- ordered Sn₀.₁Si₀.₉ in I-4m2, #119, uniaxially strained by -1% along [001]: GFN1-xTB (tight binding) cell volume per atom 22.8 Å³ per atom
- Ca₃NAs in Pnma, #62, (010) plane strained biaxially by +0.5%: GGA-PBEsol maximum distance from Ca to its first-shell neighbors 2.386 Å, strain component in the direction normal to (010) -0.246 %